DFT results

| Crystal | Space group | System | Method | Result |
|---|---|---|---|---|
| cubic CmPd3 | Pm-3m, #221 | neutral Pd dopant on a Cm site, supercell size: 32 atoms | DFT-PBEsol | average displacement of first-nearest-neighbor atoms away from the defect site -0.072 Å; maximum host-atom displacement Δr_max 0.072 Å |
| tetragonal intermetallic Sc3RhGa2 | P4/mmm, #123 | (110)-oriented surface, 9.3 Å thick film | r2SCAN+D3(BJ)-ATM | electronic DOS in a window of about ±0.2 eV centered on the Fermi energy 0.671 states/eV per atom |